r2SCAN+rVV10 gives C$_{17}$H$_{13}$BF$_{2}$N$_{2}$O (space group P-1) an oxygen 2p occupation number per atom of 4.5, a normalized first moment of the occupied O 2p projected density of states about the VBM of -5.12 eV, a nitrogen 2p occupation number per atom of 3.5, a normalized first moment of the occupied N 2p projected density of states about the VBM of -4.98 eV, a fluorine 2p occupation number per atom of 5.5 and a normalized first moment of the occupied F 2p projected density of states about the VBM of -5.02 eV.